Calculated properties

Within SevenNet-l3i5 (machine-learned potential), a (001)-oriented surface of YPdGe₂ [#63] (8.5 Å thick film) is found to have a specific surface energy of 0.75 J/m2.
A (101)-oriented surface of La₃Cu₄P₄O₂ [#139] (7.9 Å thick film) was studied in r²SCAN+rVV10 (remark: doubtful: it includes the strain energy of another functional's geometry), where its specific surface energy equals 1.24 J/m2.
Within r²SCAN+rVV10, a (101)-oriented surface of MgPd₅Ag₄ [#123] (6.2 Å thick film) is found to have a specific surface energy of 1.77 J/m2.
A (112̄0)-oriented surface of CdHgTe₂ [#156] (9.2 Å thick film) was studied in hybrid DFT (HSE06), where its specific surface energy equals 0.14 J/m2.
The (110) surface of IrNi3 [P4/mmm] (5.5 Å film) was studied in HISS (remark: doubtful: it includes the strain energy of another functional's geometry), where its specific surface energy equals 1.40 J/m2.
Within WC, a (111)-oriented surface of Y₂Ni₆B [#225] (8.9 Å thick film) (remark: doubtful: it includes the strain energy of another functional's geometry) is found to have a specific surface energy of 1.48 J/m2.
Within PET-OMat-S (machine-learned potential), a (101̄1)-oriented surface of Ir₄Ni [#166] (9.3 Å thick film) is found to have a specific surface energy of 2.69 J/m2.
A (001)-oriented surface of Nb₆Mo₅Rh [#71] (20.3 Å thick film) was studied in HSE12 (remark: doubtful: it includes the strain energy of another functional's geometry), where its specific surface energy equals 3.23 J/m2.
Within DFT (PBEsol), the (11-20) surface of corundum-type V2O3 [R-3c] (9.5 Å film) (remark: doubtful) is found to have a specific surface energy of 1.60 J/m2.
A (100)-oriented surface of Zr₂AlSi₂ [#71] (5.8 Å thick film) was studied in DFT (r2SCAN), where its specific surface energy equals 1.92 J/m2.
The (110) surface of MgGa2 [I4/mmm] (8.6 Å film) was studied in DFT (r2SCAN), where its specific surface energy equals 0.56 J/m2.
A (101̄1)-oriented surface of Ta₃In₂Se₆ [#155] (15.1 Å thick film) was studied in DFT (PBEsol), where its specific surface energy equals 0.99 J/m2.
Within PBEsol+D3, a (010)-oriented surface of Cd₅SSe₂Te₂ [#8] (6.6 Å thick film) (remark: doubtful: it includes the strain energy of another functional's geometry) is found to have a specific surface energy of 0.51 J/m2.
Within HISS, a (110)-oriented surface of YScAuAg [#216] (4.9 Å thick film) (remark: doubtful: it includes the strain energy of another functional's geometry) is found to have a specific surface energy of 1.07 J/m2.
Within WC, the (100) surface of TaRh [Pmma] (13.6 Å film) (remark: doubtful: it includes the strain energy of another functional's geometry) is found to have a specific surface energy of 2.49 J/m2.
Within hybrid DFT (HSE06), a (100)-oriented surface of SrScPt₂Zn [#119] (8.3 Å thick film) (remark: doubtful: it includes the strain energy of another functional's geometry) is found to have a specific surface energy of 1.04 J/m2.
A (101̄0)-oriented surface of Ca₂YGa₆ [#191] (6.3 Å thick film) was studied in hybrid DFT (HSE06) (remark: doubtful: it includes the strain energy of another functional's geometry), where its specific surface energy equals 0.98 J/m2.
A (110)-oriented surface of WSb₂S [#12] (12.5 Å thick film) was studied in hybrid DFT (HSE06) (remark: doubtful: it includes the strain energy of another functional's geometry), where its specific surface energy equals 0.88 J/m2.
Within DFT (PBEsol), a (001)-oriented surface of α-thorium tetrachloride (12.8 Å thick film) is found to have a specific surface energy of 0.28 J/m2.
A (100)-oriented surface of Al₃As₂Sb [#31] (12.4 Å thick film) was studied in hybrid DFT (HSE06), where its specific surface energy equals 0.69 J/m2.
A (010)-oriented surface of SmAsTe [#62] (4.0 Å thick film) was studied in SevenNet-l3i5 (machine-learned potential), where its specific surface energy equals 0.61 J/m2.
A (111)-oriented surface of Y₂FeGa₆ [#225] (4.9 Å thick film) was studied in PET-OMat-S (machine-learned potential), where its specific surface energy equals 1.08 J/m2.
Within r²SCAN+rVV10, a (101̄0)-oriented surface of Nb₂V₃Al [#194] (8.4 Å thick film) is found to have a specific surface energy of 2.87 J/m2.
Within DFT (r2SCAN), a (101̄0)-oriented surface of MnCuGa [#189] (8.1 Å thick film) is found to have a specific surface energy of 1.34 J/m2.